Simulation summary

Task: estimate the HSE result for YCu3Sb2 (P-3m1, No. 164).
Answer: heat of formation -0.47 eV per atom

Q: What does HSE give for ZnCd4S4Te (I-4)?
A: The heat of formation is -0.75 eV per atom.